First-principles data

Compound  Space group  Case  Method  Result
Cu$_{4}$PdS$_{4}$  #121  -  DFT-r2SCAN  electrons per atom (filled shells, Cu 3d) 9.6; band centre from the Fermi level (filled shells, Cu 3d) -2.73 eV; electrons per atom (filled shells, Pd 4d) 9.1; band centre from the Fermi level (filled shells, Pd 4d) -3.29 eV; electrons per atom (filled shells, S 3p) 4.8; band centre from the Fermi level (filled shells, S 3p) -4.06 eV
YSc$_{3}$Mg$_{3}$  #176  -  DFT-r2SCAN  largest spin moment within a sphere 0.41 μB
Hf$_{3}$Zr$_{3}$CuSb$_{2}$  #189  antimony-121 Mössbauer spectra  DFT-r2SCAN  isomer shift against InSb (Sb) 2.27 mm/s; quadrupole coupling (Sb) -1.12 mm/s; field gradient Vzz (Sb) 2.55 ×10²¹ V/m²; field gradient's asymmetry (Sb) 0.00
CsAgBr$_{6}$  #2  -  r2SCAN+rVV10  energy above hull 56 meV/atom; cohesive energy 2.24 eV/atom; density 4.62 g/cm³
CaLaCrTaO$_{6}$  #7  -  r2SCAN+U  magnetic moment 0.00 μB/atom
Ca$_{4}$CeN$_{4}$  #12  -  r2SCAN shifted to the HSE06 gap  refractive index at 589 nm (perpendicular to the ab plane) 2.70; refractive index at 589 nm (along a) 2.94; refractive index at 589 nm (along b) 2.95
CePuBr5  P21/m  -  r2SCAN+rVV10  magnetic moment 1.00 μB/atom
Ba$_{2}$Cu$_{3}$AlGe$_{4}$  #115  -  DFT-r2SCAN  electrons per atom (filled shells, Ba 5p) 6.0; band centre from the Fermi level (filled shells, Ba 5p) -13.18 eV; electrons per atom (filled shells, Cu 3d) 9.7; band centre from the Fermi level (filled shells, Cu 3d) -3.06 eV; electrons per atom (filled shells, Al 3p) 2.2; band centre from the Fermi level (filled shells, Al 3p) -4.25 eV
Sr3MgI6Br2  C2/m  -  r2SCAN+rVV10  nearest neighbours (Mg–I) 2.93 Å; nearest neighbours (Sr–Br) 3.05 Å
BiIn$_{2}$Te$_{4}$  #87  -  r2SCAN+rVV10  distance to the next valence band of its spin 0.08 eV
Ti$_{2}$IrB$_{2}$  #127  -  DFT-r2SCAN  absorption of a small sphere in water (400 to 700 nm) 13 μm²/μm³; absorption of a small sphere in water (700 to 1350 nm) 3.4 μm²/μm³
Ba$_{2}$Ca$_{2}$Sb$_{2}$Se  #139  -  r2SCAN+rVV10  hole mass (in the ab plane) 1.2 m_e; hole mass (along c) 0.27 m_e
Y$_{3}$Pd$_{2}$Ag  #65  -  DFT-r2SCAN  electrons per atom (filled shells, Y 4d) 2.0; band centre from the Fermi level (filled shells, Y 4d) -2.18 eV; electrons per atom (filled shells, Pd 4d) 9.3; band centre from the Fermi level (filled shells, Pd 4d) -3.34 eV; electrons per atom (filled shells, Ag 4d) 9.7; band centre from the Fermi level (filled shells, Ag 4d) -5.41 eV
Sr$_{3}$CoRuO$_{6}$  #15  -  r2SCAN+U  electron density of states mass 7.1 m_e; effective density of conduction states at 300 K 4.7e+20 per cm³; distance to the next conduction band of its spin 0.02 eV; hole mass 13 m_e; hole density of states mass 12 m_e; effective density of valence states at 300 K 1e+21 per cm³
Ag$_{6}$TeF$_{12}$  #148  -  DFT-r2SCAN  bulk modulus 58 GPa
Ca$_{2}$ZrS$_{4}$  #55  -  DFT-r2SCAN  mean Bader basin volume (Ca) 13.6 Å³; mean Bader basin volume (Zr) 12.6 Å³; mean Bader basin volume (S) 30.1 Å³